crystal, space group, system, method, DOS within ~0.2 eV of EF [states/eV per atom], mean Fermi speed [10⁵ m/s], largest atomic spin magnetic moment [μB]
V2WIn, No. 123, fixed Ti2WIn cell, LDA (VWN), 1.116, 2.156, 0.000